DFT results

Formula	Symmetry	Case	Theory	Remark	Result
CoCuAl2 intermetallic	Cmmm	substitutional Au impurity at the Cu site (next to 6 Al and 4 Co), substituted fraction x = 1/9	r²SCAN	doubtful	D(E) averaged from about 0.4 eV below to about 0.4 eV above E_F 0.580 states/eV per atom
CdCr2Se4 (cadmium chromium selenide)	I41/amd	substitutional Ti impurity at the Cr site, substituted fraction x = 1/8	PBEsol	doubtful: the moment doesn't fit the electron count, so bands are partly filled on this k-mesh	net spin magnetisation per cell 21.89 Bohr magnetons; largest atomic spin magnetic moment 3.005 Bohr magnetons
B1 N1	P-6m2	ultrathin sheet, 2 monolayers	rVV10	doubtful	ionisation energy 5.9 eV
In1 N1 P1 Sc1	R3m	(11-20) slab, 7.5-Å-thick slab	HSE06	-	calculated minimum vertical band gap 2.024 eV
VWO4 (vanadium tungsten oxide)	Pc	-	PBE	-	a-axis lattice constant 4.940 Å; unit-cell parameter b 4.929 Å; c-axis lattice parameter 5.156 Å; ρ_calc 8.088 g/cc; mean nearest-neighbour distance 2.005 Å; cell angle beta (conventional cell) 102.2 °
ordered In0.5Al0.5As0.375Sb0.625	Cm	neutral As vacancy (site 2 of 3), relative to the pure elements, supercell of 48 atoms	MACE-MPA-0+D3(BJ) (machine-learned potential)	-	E_form 3.2 eV
NaFeAs (sodium iron arsenide)	P4/nmm	neutral Na vacancy, relative to the pure elements, supercell of 24 atoms	LAK	doubtful: it includes the strain energy of another functional's geometry	E_form -2.7 eV
PbGeSSe	Pmn21	(100) surface, 4.1 Å film	LDA	doubtful: it includes the strain energy of another functional's geometry	surface energy σ 0.4 J/m2